DFT results

compound; system; theory; d_min(Zn–S) [Å]; longest Zn–S bond length [Å]; Zn–O(ads) bond length [Å]
bare zinc-blende ZnS(110); "surface Zn atom (bonded to 3 S, and to O of the adsorbate; 0.3 Å below the adsorbate-free surface's top heavy atom) beside intact adsorbed MeOH, coverage 0.82 per nm²"; r²SCAN+rVV10; 2.29; 2.32; 2.08